Computed values

Formula; Space group; Method; Volume [Å³ per atom]
BaCa4Se4Te; C2/m; PBEsol; 28
Ta3W2Al6; Cmmm; PBEsol; 16